## black P (Cmce), C substituting for P, 1 in 24
rev-vdW-DF2 results
density of states within about 0.4 eV of the Fermi level: 0.137 states/eV per atom

## SnAlTi₂ (P4/mmm)
r2SCAN+D3(BJ) results
density of states within about 0.4 eV of the Fermi level: 0.655 states/eV per atom

## Zn₃Ti₃N (Fd-3m)
TM results
density of states within about 0.4 eV of the Fermi level: 0.700 states/eV per atom

## AlPt₂CaSi (P4/nmm), V_Pt[0] center (4-fold site), 30-atom cell
r2SCAN meta-GGA results
density of states within about 0.4 eV of the Fermi level: 0.476 states/eV per atom